Relaxed structures from a DFT study of these cases:
- a layer of atomic O on the Ru(10-11) surface; 15.1 O atoms/nm²
- subsurface interstitial O under the Ru(10-11) surface
- inward diffusion of O at the Ru(10-11) surface
- outward diffusion of O at the Ru(10-11) surface
- the transition state for diffusion of O into the Ru(10-11) surface

They can include metastable forms, forms that only their symmetry keeps from distorting, and reference structures, such as a clean host or a free molecule. Many lattices were held, and may come from another functional. Learned potentials proposed many of the starting structures, and made any amorphous part.

A slab (10 O and 60 Ru atoms), relaxed in rev-vdW-DF2 with the first 20 atoms held:
70
Lattice="8.3445 0 0 -2.6488 7.9129 0 0 0 24.1" pbc="T T F"
Ru 7.756 1.501 5.5
Ru 5.557 3.083 5.5
Ru 3.358 4.666 5.5
Ru 1.16 6.248 5.5
Ru -1.039 7.831 5.5
Ru 4.023 0.952 5.843
Ru 1.825 2.535 5.843
Ru -0.374 4.117 5.843
Ru 5.772 5.7 5.843
Ru 3.573 7.283 5.843
Ru 5.997 1.376 7.556
Ru 3.798 2.958 7.556
Ru 1.6 4.541 7.556
Ru -0.599 6.123 7.556
Ru 5.547 7.706 7.556
Ru 2.264 0.827 7.899
Ru 0.066 2.41 7.899
Ru 6.212 3.992 7.899
Ru 4.013 5.575 7.899
Ru 1.814 7.158 7.899
Ru 4.237 1.249 9.619
Ru 2.038 2.831 9.619
Ru -0.16 4.414 9.619
Ru 5.985 5.997 9.619
Ru 3.787 7.579 9.619
Ru 0.506 0.703 9.962
Ru 6.652 2.286 9.962
Ru 4.453 3.868 9.962
Ru 2.255 5.451 9.962
Ru 0.056 7.034 9.962
Ru 2.48 1.127 11.664
Ru 0.282 2.709 11.665
Ru 6.428 4.292 11.664
Ru 4.228 5.873 11.665
Ru 2.03 7.458 11.664
Ru 7.088 0.571 12.02
Ru 4.889 2.154 12.019
Ru 2.69 3.736 12.02
Ru 0.492 5.319 12.02
Ru -1.707 6.902 12.019
Ru 4.67 4.169 13.75
Ru 2.472 5.75 13.75
Ru 0.722 1.003 13.751
Ru 6.869 2.586 13.75
Ru 0.273 7.334 13.75
Ru 5.317 0.429 14.066
Ru 3.118 2.012 14.067
Ru 0.92 3.595 14.068
Ru -1.279 5.178 14.066
Ru 4.867 6.76 14.068
Ru 7.318 0.896 15.735
Ru 5.122 2.477 15.736
Ru 2.925 4.058 15.734
Ru 0.722 5.645 15.737
Ru -1.47 7.222 15.736
Ru 3.624 0.395 16.243
Ru 1.424 1.977 16.242
Ru -0.774 3.561 16.242
Ru 5.372 5.143 16.242
Ru 3.173 6.726 16.24
O 0.286 0.396 17.108
O 6.432 1.979 17.112
O 4.234 3.562 17.112
O 2.036 5.144 17.108
O -0.163 6.728 17.116
O 2.773 1.533 17.531
O 0.575 3.116 17.529
O 6.721 4.698 17.531
O 4.522 6.282 17.528
O 2.325 7.864 17.53

A slab (10 O and 60 Ru atoms), relaxed in rev-vdW-DF2 with the first 20 atoms held:
70
Lattice="8.3445 0 0 -2.6488 7.9129 0 0 0 24.1" pbc="T T F"
Ru 7.756 1.501 5.5
Ru 5.557 3.083 5.5
Ru 3.358 4.666 5.5
Ru 1.16 6.248 5.5
Ru -1.039 7.831 5.5
Ru 4.023 0.952 5.843
Ru 1.825 2.535 5.843
Ru -0.374 4.117 5.843
Ru 5.772 5.7 5.843
Ru 3.573 7.283 5.843
Ru 5.997 1.376 7.556
Ru 3.798 2.958 7.556
Ru 1.6 4.541 7.556
Ru -0.599 6.123 7.556
Ru 5.547 7.706 7.556
Ru 2.264 0.827 7.899
Ru 0.066 2.41 7.899
Ru 6.212 3.992 7.899
Ru 4.013 5.575 7.899
Ru 1.814 7.158 7.899
Ru 4.241 1.253 9.615
Ru 2.039 2.831 9.625
Ru -0.157 4.414 9.611
Ru 5.986 5.995 9.619
Ru 3.785 7.581 9.623
Ru 0.504 0.704 9.958
Ru 6.65 2.286 9.958
Ru 4.445 3.863 9.962
Ru 2.254 5.444 9.963
Ru 0.064 7.032 9.96
Ru 2.474 1.123 11.664
Ru 0.288 2.712 11.679
Ru 6.414 4.284 11.666
Ru 4.229 5.874 11.652
Ru 2.031 7.437 11.668
Ru 7.087 0.584 12.029
Ru 4.871 2.161 12.031
Ru 2.7 3.744 12.037
Ru 0.493 5.313 12.018
Ru -1.708 6.886 12.013
Ru 0.707 0.978 13.685
Ru 6.869 2.593 13.732
Ru 0.284 7.343 13.736
Ru 4.728 4.131 13.761
Ru 2.412 5.799 13.766
Ru 4.896 6.801 14.032
Ru 5.303 0.457 14.067
Ru 3.111 2.024 14.098
Ru 0.944 3.58 14.15
Ru -1.237 5.184 14.061
O 3.583 4.965 15.292
Ru 7.208 0.924 15.712
Ru -1.402 7.143 15.725
Ru 0.67 5.666 15.784
Ru 5.183 2.482 15.851
Ru 1.217 1.777 16.044
Ru 3.602 0.416 16.229
Ru -0.757 3.518 16.161
Ru 3.105 6.804 16.303
Ru 2.798 3.5 16.38
Ru 5.487 5.155 16.36
O 0.237 0.346 17.039
O 1.969 5.07 17.145
O 6.602 2.068 17.199
O -0.106 6.885 17.196
O 2.58 1.821 17.425
O 4.483 3.562 17.35
O -1.46 4.692 17.505
O 4.484 6.263 17.53
O 4.964 0.009 17.552

A slab (10 O and 60 Ru atoms), relaxed in rev-vdW-DF2 with the first 20 atoms held:
70
Lattice="8.3445 0 0 -2.6488 7.9129 0 0 0 24.1" pbc="T T F"
Ru 7.756 1.501 5.5
Ru 5.557 3.083 5.5
Ru 3.358 4.666 5.5
Ru 1.16 6.248 5.5
Ru -1.039 7.831 5.5
Ru 4.023 0.952 5.843
Ru 1.825 2.535 5.843
Ru -0.374 4.117 5.843
Ru 5.772 5.7 5.843
Ru 3.573 7.283 5.843
Ru 5.997 1.376 7.556
Ru 3.798 2.958 7.556
Ru 1.6 4.541 7.556
Ru -0.599 6.123 7.556
Ru 5.547 7.706 7.556
Ru 2.264 0.827 7.899
Ru 0.066 2.41 7.899
Ru 6.212 3.992 7.899
Ru 4.013 5.575 7.899
Ru 1.814 7.158 7.899
Ru 4.234 1.25 9.616
Ru 2.044 2.825 9.616
Ru -0.168 4.418 9.617
Ru 5.988 5.993 9.616
Ru 3.79 7.583 9.621
Ru 0.508 0.693 9.957
Ru 6.642 2.284 9.956
Ru 4.447 3.872 9.965
Ru 2.25 5.446 9.971
Ru 0.062 7.029 9.965
Ru 0.282 2.709 11.603
Ru 2.484 1.109 11.684
Ru 6.41 4.289 11.684
Ru 4.23 5.874 11.682
Ru 2.029 7.459 11.683
Ru 7.102 0.592 12.018
Ru 4.866 2.166 12.034
Ru 2.705 3.737 12.008
Ru 0.487 5.334 12.008
Ru -1.689 6.883 12.034
Ru 0.718 0.95 13.717
Ru 6.82 2.565 13.718
Ru 2.549 5.859 13.704
Ru 4.672 4.187 13.808
Ru 0.289 7.34 13.807
Ru 0.806 3.437 13.952
Ru 5.316 0.461 14.095
Ru 3.151 2.053 14.11
Ru -1.251 5.222 14.11
Ru 4.897 6.77 14.093
O 1.722 4.71 15.066
Ru 7.315 0.886 15.765
Ru 5.235 2.527 15.806
Ru -1.462 7.348 15.805
Ru 1.343 2.004 16.06
Ru -0.723 3.49 16.061
Ru 3.695 0.531 16.245
Ru 3.108 3.879 16.245
Ru 5.478 5.253 16.244
Ru 0.494 5.76 16.245
Ru 3.15 6.693 16.328
O 0.356 0.639 17.147
O 6.64 2.121 17.147
O 2.782 2.159 17.3
O 4.712 3.735 17.32
O -1.034 4.905 17.3
O -0.151 7.235 17.319
O 2.103 5.238 17.381
O 5.023 0.073 17.53
O 4.622 6.368 17.529

A slab (10 O and 60 Ru atoms), relaxed in rev-vdW-DF2 with the first 20 atoms held:
70
Lattice="8.3445 0 0 -2.6488 7.9129 0 0 0 24.1" pbc="T T F"
Ru 7.756 1.501 5.5
Ru 5.557 3.083 5.5
Ru 3.358 4.666 5.5
Ru 1.16 6.248 5.5
Ru -1.039 7.831 5.5
Ru 4.023 0.952 5.843
Ru 1.825 2.535 5.843
Ru -0.374 4.117 5.843
Ru 5.772 5.7 5.843
Ru 3.573 7.283 5.843
Ru 5.997 1.376 7.556
Ru 3.798 2.958 7.556
Ru 1.6 4.541 7.556
Ru -0.599 6.123 7.556
Ru 5.547 7.706 7.556
Ru 2.264 0.827 7.899
Ru 0.066 2.41 7.899
Ru 6.212 3.992 7.899
Ru 4.013 5.575 7.899
Ru 1.814 7.158 7.899
Ru 4.238 1.246 9.616
Ru 2.037 2.832 9.614
Ru -0.157 4.415 9.619
Ru 5.984 5.998 9.614
Ru 3.788 7.584 9.625
Ru 0.507 0.701 9.964
Ru 6.653 2.285 9.955
Ru 4.452 3.868 9.959
Ru 2.257 5.454 9.961
Ru 0.055 7.027 9.967
Ru 2.482 1.124 11.659
Ru 0.287 2.72 11.664
Ru 6.436 4.29 11.661
Ru 4.226 5.884 11.666
Ru 2.034 7.46 11.674
Ru 7.102 0.574 12.043
Ru 4.894 2.155 12.013
Ru 2.693 3.749 12.013
Ru 0.482 5.327 12.027
Ru -1.703 6.897 12.009
Ru 0.741 1.025 13.724
Ru 6.866 2.571 13.747
Ru 4.622 4.108 13.688
Ru 0.286 7.351 13.744
Ru 2.464 5.753 13.775
Ru 5.322 0.448 14.088
Ru 3.129 2.027 14.079
Ru 0.934 3.611 14.086
Ru -1.275 5.142 14.079
Ru 4.84 6.743 14.081
O 5.803 5.714 15.619
Ru 7.362 0.876 15.723
Ru 5.081 2.531 15.759
Ru 2.992 4.059 15.794
Ru 0.724 5.637 15.766
Ru -1.429 7.346 15.776
Ru 1.399 1.997 16.168
Ru -0.728 3.508 16.153
Ru 3.634 0.414 16.267
Ru 3.136 6.768 16.27
O 6.498 2.022 17.05
O 2.057 5.17 17.128
O -0.122 6.782 17.129
O 0.325 0.541 17.156
O 4.126 3.35 17.371
Ru 5.235 4.861 17.351
O 2.649 1.557 17.5
O 4.96 0.01 17.555
O -1.357 4.488 17.724
O 4.409 6.406 17.775

A slab (10 O and 60 Ru atoms), relaxed in rev-vdW-DF2 with the first 20 atoms held:
70
Lattice="8.3445 0 0 -2.6488 7.9129 0 0 0 24.1" pbc="T T F"
Ru 7.756 1.501 5.5
Ru 5.557 3.083 5.5
Ru 3.358 4.666 5.5
Ru 1.16 6.248 5.5
Ru -1.039 7.831 5.5
Ru 4.023 0.952 5.843
Ru 1.825 2.535 5.843
Ru -0.374 4.117 5.843
Ru 5.772 5.7 5.843
Ru 3.573 7.283 5.843
Ru 5.997 1.376 7.556
Ru 3.798 2.958 7.556
Ru 1.6 4.541 7.556
Ru -0.599 6.123 7.556
Ru 5.547 7.706 7.556
Ru 2.264 0.827 7.899
Ru 0.066 2.41 7.899
Ru 6.212 3.992 7.899
Ru 4.013 5.575 7.899
Ru 1.814 7.158 7.899
Ru 4.238 1.253 9.618
Ru 2.038 2.834 9.62
Ru -0.163 4.413 9.62
Ru 5.987 5.998 9.619
Ru 3.793 7.579 9.624
Ru 0.513 0.703 9.955
Ru 6.652 2.283 9.958
Ru 4.448 3.877 9.96
Ru 2.254 5.449 9.963
Ru 0.058 7.032 9.962
Ru 2.032 7.452 11.642
Ru 2.486 1.117 11.657
Ru 0.279 2.72 11.674
Ru 6.425 4.291 11.656
Ru 4.218 5.865 11.676
Ru 7.092 0.583 12.029
Ru 4.888 2.147 12.02
Ru 2.697 3.724 12.029
Ru 0.497 5.34 12.02
Ru -1.692 6.91 12.037
Ru 0.711 0.99 13.723
Ru 6.849 2.584 13.729
Ru 4.662 4.166 13.766
Ru 2.469 5.715 13.764
Ru 0.262 7.325 13.776
Ru 5.318 0.467 14.004
Ru 3.078 2.072 14.058
Ru 0.893 3.578 14.093
Ru -1.302 5.183 14.069
Ru 4.874 6.764 14.07
O 1.583 7.736 15.54
Ru 7.355 0.898 15.734
Ru 5.04 2.505 15.844
Ru 2.937 4.057 15.765
Ru 0.634 5.614 15.8
Ru -1.447 7.254 15.768
Ru -0.803 3.534 16.111
Ru 1.393 2.003 16.161
Ru 5.389 5.174 16.247
Ru 3.251 6.764 16.376
O 0.344 0.507 17.118
O 6.522 2.061 17.105
O 1.996 5.135 17.113
O -0.078 6.982 17.144
O 4.293 3.719 17.196
Ru 3.612 0.815 17.251
O -1.479 4.686 17.439
O 4.596 6.307 17.568
O 2.464 7.863 17.842
O 2.393 1.984 17.864

A slab (10 O and 60 Ru atoms), relaxed in rev-vdW-DF2 with the first 20 atoms held:
70
Lattice="8.3445 0 0 -2.6488 7.9129 0 0 0 24.1" pbc="T T F"
Ru 7.756 1.501 5.5
Ru 5.557 3.083 5.5
Ru 3.358 4.666 5.5
Ru 1.16 6.248 5.5
Ru -1.039 7.831 5.5
Ru 4.023 0.952 5.843
Ru 1.825 2.535 5.843
Ru -0.374 4.117 5.843
Ru 5.772 5.7 5.843
Ru 3.573 7.283 5.843
Ru 5.997 1.376 7.556
Ru 3.798 2.958 7.556
Ru 1.6 4.541 7.556
Ru -0.599 6.123 7.556
Ru 5.547 7.706 7.556
Ru 2.264 0.827 7.899
Ru 0.066 2.41 7.899
Ru 6.212 3.992 7.899
Ru 4.013 5.575 7.899
Ru 1.814 7.158 7.899
Ru 4.244 1.249 9.616
Ru 2.039 2.838 9.614
Ru -0.159 4.417 9.614
Ru 5.982 5.996 9.626
Ru 3.79 7.584 9.62
Ru 0.507 0.7 9.958
Ru 6.653 2.291 9.959
Ru 4.445 3.859 9.96
Ru 2.261 5.453 9.963
Ru 0.053 7.03 9.961
Ru 2.488 1.135 11.665
Ru 0.288 2.699 11.666
Ru 6.423 4.307 11.676
Ru 4.235 5.876 11.68
Ru 2.011 7.445 11.671
Ru 7.096 0.575 12.034
Ru 4.891 2.164 12.014
Ru 2.702 3.748 12.012
Ru 0.483 5.316 12.021
Ru -1.696 6.917 12.024
Ru 0.73 1.014 13.698
Ru 6.865 2.607 13.71
Ru 0.295 7.342 13.717
Ru 4.652 4.146 13.75
Ru 2.487 5.757 13.75
Ru 5.336 0.453 14.083
Ru 3.118 1.997 14.073
Ru 0.923 3.61 14.073
Ru -1.213 5.199 14.078
Ru 4.855 6.829 14.097
O -1.994 6.508 15.429
Ru 7.271 0.995 15.726
Ru 0.817 5.593 15.745
Ru 5.188 2.414 15.754
Ru 2.794 4.06 15.771
Ru 1.369 1.882 16.081
Ru -0.762 3.566 16.124
Ru 3.615 0.381 16.164
Ru 5.17 4.921 16.28
Ru 3.177 6.748 16.254
O 4.167 3.466 17.111
O 0.285 0.62 17.194
O 6.56 2.154 17.17
O 2.098 5.201 17.205
O 0.018 6.792 17.182
O 2.682 1.539 17.379
Ru -1.855 6.687 17.387
O 4.983 0.006 17.471
O -1.571 4.707 17.561
O 4.551 6.229 17.668

A slab (10 O and 60 Ru atoms), relaxed in rev-vdW-DF2 with the first 20 atoms held:
70
Lattice="8.3445 0 0 -2.6488 7.9129 0 0 0 24.1" pbc="T T F"
Ru 7.756 1.501 5.5
Ru 5.557 3.083 5.5
Ru 3.358 4.666 5.5
Ru 1.16 6.248 5.5
Ru -1.039 7.831 5.5
Ru 4.023 0.952 5.843
Ru 1.825 2.535 5.843
Ru -0.374 4.117 5.843
Ru 5.772 5.7 5.843
Ru 3.573 7.283 5.843
Ru 5.997 1.376 7.556
Ru 3.798 2.958 7.556
Ru 1.6 4.541 7.556
Ru -0.599 6.123 7.556
Ru 5.547 7.706 7.556
Ru 2.264 0.827 7.899
Ru 0.066 2.41 7.899
Ru 6.212 3.992 7.899
Ru 4.013 5.575 7.899
Ru 1.814 7.158 7.899
Ru 4.244 1.256 9.639
Ru 2.024 2.834 9.63
Ru -0.166 4.404 9.627
Ru 5.975 5.989 9.63
Ru 3.796 7.57 9.636
Ru 6.673 2.224 9.913
Ru 4.385 3.867 9.914
Ru 0.514 0.698 9.967
Ru 2.25 5.458 9.968
Ru 0.063 7.043 9.978
Ru 6.252 4.051 11.521
Ru 2.498 1.178 11.683
Ru 0.288 2.727 11.677
Ru 4.239 5.882 11.679
Ru 2.075 7.489 11.683
Ru 0.722 5.382 12.049
Ru -1.724 7.129 12.046
Ru 7.11 0.607 12.089
Ru 4.858 2.115 12.089
Ru 2.708 3.757 12.065
O -1.142 5.358 12.504
Ru 0.746 1.082 13.82
Ru 6.872 2.625 13.792
Ru 4.699 4.196 13.805
Ru 2.535 5.799 13.847
Ru 0.311 7.394 13.834
Ru 5.34 0.478 14.126
Ru 3.15 2.06 14.116
Ru 0.949 3.662 14.145
Ru 4.913 6.812 14.159
Ru -1.23 5.267 14.42
Ru 7.371 0.969 15.83
Ru 5.176 2.518 15.816
Ru 2.954 4.128 15.831
Ru 0.863 5.64 15.855
Ru -1.507 7.374 15.857
Ru 1.429 2.038 16.241
Ru 3.67 0.435 16.305
Ru -0.749 3.576 16.265
Ru 5.387 5.204 16.356
Ru 3.231 6.781 16.359
O -0.111 6.811 17.133
O 6.505 2.078 17.205
O 4.309 3.634 17.184
O 0.345 0.606 17.264
O 2.125 5.192 17.282
O 2.746 1.636 17.52
O 4.997 0.024 17.607
O -1.495 4.686 17.573
O 4.596 6.362 17.646

A slab (10 O and 60 Ru atoms), relaxed in rev-vdW-DF2 with the first 20 atoms held:
70
Lattice="8.3445 0 0 -2.6488 7.9129 0 0 0 24.1" pbc="T T F"
Ru 7.756 1.501 5.5
Ru 5.557 3.083 5.5
Ru 3.358 4.666 5.5
Ru 1.16 6.248 5.5
Ru -1.039 7.831 5.5
Ru 4.023 0.952 5.843
Ru 1.825 2.535 5.843
Ru -0.374 4.117 5.843
Ru 5.772 5.7 5.843
Ru 3.573 7.283 5.843
Ru 5.997 1.376 7.556
Ru 3.798 2.958 7.556
Ru 1.6 4.541 7.556
Ru -0.599 6.123 7.556
Ru 5.547 7.706 7.556
Ru 2.264 0.827 7.899
Ru 0.066 2.41 7.899
Ru 6.212 3.992 7.899
Ru 4.013 5.575 7.899
Ru 1.814 7.158 7.899
Ru 2.028 2.818 9.549
Ru 4.242 1.246 9.631
Ru -0.165 4.417 9.626
Ru 6.003 5.994 9.629
Ru 3.78 7.6 9.634
Ru 0.513 0.709 9.971
Ru 6.636 2.299 9.965
Ru 4.447 3.861 9.96
Ru 2.251 5.448 9.961
Ru 0.073 7.024 9.97
Ru 4.344 6.03 11.597
Ru 2.493 1.06 11.688
Ru 0.215 2.702 11.682
Ru 6.43 4.312 11.695
Ru 2.045 7.467 11.701
Ru 2.541 3.531 11.874
Ru 7.097 0.625 12.075
Ru 4.895 2.171 12.064
Ru 0.499 5.335 12.056
Ru -1.667 6.92 12.056
O 3.49 4.847 12.857
Ru 0.741 1.03 13.78
Ru 6.922 2.625 13.774
Ru 0.285 7.397 13.793
Ru 4.884 4.132 13.983
Ru 2.37 5.945 13.978
Ru 5.329 0.531 14.146
Ru 3.142 2.055 14.113
Ru 0.956 3.638 14.113
Ru -1.196 5.238 14.131
Ru 4.901 6.806 14.152
Ru 7.381 0.95 15.812
Ru -1.467 7.311 15.824
Ru 5.169 2.53 15.89
Ru 2.941 4.133 15.857
Ru 0.773 5.657 15.893
Ru 1.438 2.019 16.198
Ru -0.724 3.584 16.181
Ru 3.662 0.459 16.29
Ru 5.42 5.22 16.376
Ru 3.209 6.804 16.358
O 0.363 0.551 17.207
O 6.599 2.13 17.193
O 4.292 3.646 17.231
O -0.105 6.86 17.177
O 2.085 5.21 17.275
O 2.72 1.654 17.511
O -1.463 4.701 17.528
O 5.005 0.065 17.605
O 4.573 6.352 17.641

A slab (10 O and 60 Ru atoms), relaxed in rev-vdW-DF2 with the first 20 atoms held:
70
Lattice="8.3445 0 0 -2.6488 7.9129 0 0 0 24.1" pbc="T T F"
Ru 7.756 1.501 5.5
Ru 5.557 3.083 5.5
Ru 3.358 4.666 5.5
Ru 1.16 6.248 5.5
Ru -1.039 7.831 5.5
Ru 4.023 0.952 5.843
Ru 1.825 2.535 5.843
Ru -0.374 4.117 5.843
Ru 5.772 5.7 5.843
Ru 3.573 7.283 5.843
Ru 5.997 1.376 7.556
Ru 3.798 2.958 7.556
Ru 1.6 4.541 7.556
Ru -0.599 6.123 7.556
Ru 5.547 7.706 7.556
Ru 2.264 0.827 7.899
Ru 0.066 2.41 7.899
Ru 6.212 3.992 7.899
Ru 4.013 5.575 7.899
Ru 1.814 7.158 7.899
Ru 4.229 1.238 9.634
Ru 2.04 2.833 9.628
Ru -0.16 4.416 9.627
Ru 5.977 5.986 9.635
Ru 3.782 7.573 9.586
Ru 0.507 0.703 9.961
Ru 6.651 2.286 9.962
Ru 4.451 3.851 9.969
Ru 2.25 5.445 9.967
Ru 0.04 7.024 9.969
Ru 4.261 5.805 11.637
Ru 1.954 7.466 11.636
Ru 2.48 1.118 11.692
Ru 0.296 2.729 11.677
Ru 6.421 4.289 11.693
Ru 7.17 0.686 11.891
Ru 4.873 2.165 12.043
Ru 2.692 3.724 12.05
Ru 0.479 5.317 12.05
Ru -1.691 6.89 12.043
O 3.609 7.327 13.096
Ru 0.719 0.983 13.777
Ru 6.852 2.575 13.778
Ru 4.665 4.097 13.818
Ru 0.207 7.305 13.819
Ru 2.416 5.673 13.87
Ru 3.099 2.007 14.131
Ru 0.907 3.577 14.101
Ru -1.277 5.157 14.131
Ru 5.151 0.519 14.277
Ru 5.008 6.63 14.279
Ru 7.332 0.908 15.847
Ru 5.182 2.444 15.847
Ru 2.84 4.069 15.816
Ru 0.761 5.564 15.816
Ru -1.523 7.271 15.849
Ru 1.381 1.946 16.213
Ru -0.791 3.507 16.213
Ru 3.616 0.379 16.348
Ru 5.359 5.129 16.347
Ru 3.161 6.707 16.391
O 4.219 3.556 17.145
O -0.163 6.71 17.145
O 0.325 0.492 17.244
O 6.51 2.043 17.243
O 2.03 5.135 17.264
O 2.669 1.589 17.536
O -1.537 4.614 17.535
O 4.538 6.247 17.649
O 2.288 7.867 17.649

A slab (10 O and 60 Ru atoms), relaxed in rev-vdW-DF2 with the first 20 atoms held:
70
Lattice="8.3445 0 0 -2.6488 7.9129 0 0 0 24.1" pbc="T T F"
Ru 7.756 1.501 5.5
Ru 5.557 3.083 5.5
Ru 3.358 4.666 5.5
Ru 1.16 6.248 5.5
Ru -1.039 7.831 5.5
Ru 4.023 0.952 5.843
Ru 1.825 2.535 5.843
Ru -0.374 4.117 5.843
Ru 5.772 5.7 5.843
Ru 3.573 7.283 5.843
Ru 5.997 1.376 7.556
Ru 3.798 2.958 7.556
Ru 1.6 4.541 7.556
Ru -0.599 6.123 7.556
Ru 5.547 7.706 7.556
Ru 2.264 0.827 7.899
Ru 0.066 2.41 7.899
Ru 6.212 3.992 7.899
Ru 4.013 5.575 7.899
Ru 1.814 7.158 7.899
Ru 4.251 1.266 9.61
Ru 2.032 2.832 9.626
Ru -0.163 4.409 9.624
Ru 5.979 5.994 9.627
Ru 3.79 7.575 9.634
Ru 0.484 0.709 9.945
Ru 2.266 5.431 9.949
Ru 0.052 7.022 9.892
Ru 6.649 2.287 9.98
Ru 4.453 3.866 9.983
Ru 2.404 1.244 11.633
Ru 2.169 7.42 11.646
Ru 0.288 2.707 11.683
Ru 6.414 4.273 11.7
Ru 4.222 5.873 11.687
Ru 4.881 2.152 12.045
Ru 0.495 5.275 12.04
Ru -1.752 6.882 12.046
Ru 7.114 0.576 12.075
Ru 2.679 3.754 12.055
O 0.301 7.37 12.345
Ru 0.718 0.985 13.836
Ru 6.856 2.579 13.771
Ru 4.659 4.156 13.798
Ru 2.461 5.732 13.868
Ru 5.315 0.422 14.146
Ru 3.119 2.013 14.126
Ru 0.912 3.591 14.12
Ru -1.298 5.164 14.125
Ru 4.872 6.753 14.133
Ru 0.258 7.314 14.258
Ru 7.347 0.881 15.808
Ru 5.12 2.482 15.807
Ru 2.893 4.054 15.837
Ru 0.725 5.536 15.948
Ru -1.543 7.212 15.952
Ru 1.401 1.975 16.214
Ru -0.801 3.502 16.19
Ru 5.358 5.127 16.3
Ru 3.191 6.724 16.313
Ru 3.689 0.47 16.44
O 6.483 2.023 17.163
O 4.273 3.593 17.184
O 0.324 0.576 17.252
O 2.095 5.151 17.272
O -0.16 6.732 17.253
O 6.781 4.589 17.525
O 2.686 1.624 17.578
O 4.558 6.293 17.587
O 2.367 7.867 17.654

A slab (10 O and 60 Ru atoms), relaxed in rev-vdW-DF2 with the first 20 atoms held:
70
Lattice="8.3445 0 0 -2.6488 7.9129 0 0 0 24.1" pbc="T T F"
Ru 7.756 1.501 5.5
Ru 5.557 3.083 5.5
Ru 3.358 4.666 5.5
Ru 1.16 6.248 5.5
Ru -1.039 7.831 5.5
Ru 4.023 0.952 5.843
Ru 1.825 2.535 5.843
Ru -0.374 4.117 5.843
Ru 5.772 5.7 5.843
Ru 3.573 7.283 5.843
Ru 5.997 1.376 7.556
Ru 3.798 2.958 7.556
Ru 1.6 4.541 7.556
Ru -0.599 6.123 7.556
Ru 5.547 7.706 7.556
Ru 2.264 0.827 7.899
Ru 0.066 2.41 7.899
Ru 6.212 3.992 7.899
Ru 4.013 5.575 7.899
Ru 1.814 7.158 7.899
Ru 4.236 1.252 9.622
Ru 2.044 2.83 9.616
Ru -0.164 4.42 9.616
Ru 5.989 5.997 9.622
Ru 3.787 7.58 9.622
Ru 0.511 0.69 9.953
Ru 6.637 2.286 9.952
Ru 4.454 3.87 9.96
Ru 2.253 5.449 9.964
Ru 0.058 7.035 9.961
Ru 0.276 2.702 11.601
Ru 2.486 1.115 11.682
Ru 6.414 4.294 11.681
Ru 4.221 5.869 11.688
Ru 2.027 7.449 11.689
Ru 7.096 0.584 12.01
Ru 4.869 2.174 12.027
Ru 2.697 3.742 12.027
Ru 0.494 5.33 12.027
Ru -1.684 6.89 12.027
Ru 0.704 0.988 13.673
Ru 6.859 2.565 13.673
Ru 2.477 5.76 13.741
Ru 4.678 4.202 13.805
Ru 0.3 7.353 13.805
Ru 0.895 3.561 13.95
Ru 5.332 0.43 14.084
Ru 3.169 2.075 14.105
Ru -1.237 5.247 14.105
Ru 4.861 6.775 14.084
Ru 7.31 0.882 15.728
Ru 5.214 2.533 15.78
O 1.238 4.042 15.834
Ru -1.453 7.332 15.781
Ru 1.318 1.937 16.032
Ru -0.78 3.446 16.032
Ru 3.671 0.554 16.243
Ru 5.505 5.239 16.244
Ru 3.132 6.671 16.238
Ru 3.178 3.952 16.276
Ru 0.54 5.853 16.276
O 0.338 0.601 17.126
O 6.608 2.094 17.125
O 2.774 2.146 17.291
O 4.755 3.739 17.323
O -1.044 4.894 17.289
O -0.162 7.28 17.323
O 5.036 0.084 17.463
O 2.205 5.384 17.458
O 4.625 6.384 17.464

A slab (10 O and 60 Ru atoms), relaxed in rev-vdW-DF2 with the first 20 atoms held:
70
Lattice="8.3445 0 0 -2.6488 7.9129 0 0 0 24.1" pbc="T T F"
Ru 7.756 1.501 5.5
Ru 5.557 3.083 5.5
Ru 3.358 4.666 5.5
Ru 1.16 6.248 5.5
Ru -1.039 7.831 5.5
Ru 4.023 0.952 5.843
Ru 1.825 2.535 5.843
Ru -0.374 4.117 5.843
Ru 5.772 5.7 5.843
Ru 3.573 7.283 5.843
Ru 5.997 1.376 7.556
Ru 3.798 2.958 7.556
Ru 1.6 4.541 7.556
Ru -0.599 6.123 7.556
Ru 5.547 7.706 7.556
Ru 2.264 0.827 7.899
Ru 0.066 2.41 7.899
Ru 6.212 3.992 7.899
Ru 4.013 5.575 7.899
Ru 1.814 7.158 7.899
Ru 4.239 1.252 9.62
Ru 2.04 2.831 9.619
Ru -0.162 4.417 9.619
Ru 5.987 6 9.62
Ru 3.786 7.579 9.616
Ru 0.504 0.702 9.956
Ru 6.651 2.283 9.956
Ru 4.453 3.87 9.96
Ru 2.251 5.446 9.962
Ru 0.057 7.035 9.962
Ru 2.478 1.12 11.663
Ru 0.282 2.712 11.657
Ru 6.42 4.288 11.663
Ru 4.225 5.872 11.673
Ru 2.026 7.454 11.673
Ru 7.085 0.572 11.994
Ru 4.882 2.168 12.032
Ru 2.687 3.748 12.025
Ru 0.5 5.323 12.025
Ru -1.695 6.901 12.032
Ru 0.706 1.013 13.715
Ru 6.878 2.576 13.716
Ru 4.66 4.194 13.776
Ru 2.452 5.73 13.751
Ru 0.296 7.334 13.777
Ru 5.326 0.416 14.059
Ru 3.136 2.049 14.073
Ru 0.924 3.607 14.079
Ru -1.255 5.209 14.074
Ru 4.845 6.769 14.059
Ru 7.289 0.859 15.72
Ru 5.198 2.542 15.732
Ru -1.443 7.323 15.731
Ru 3.064 3.885 15.982
Ru 0.507 5.725 15.983
Ru 1.33 1.967 16.127
Ru -0.762 3.472 16.127
Ru 3.691 0.526 16.159
Ru 5.467 5.255 16.157
Ru 3.099 6.631 16.209
O 0.321 0.503 17.101
O 6.516 2.05 17.103
O 2.032 5.147 17.15
O 2.934 2.108 17.191
O 4.631 3.806 17.193
O -1.137 5.038 17.191
O -0.066 7.186 17.194
O 5.018 0.006 17.437
O 4.554 6.348 17.436
O 0.554 3.095 17.461
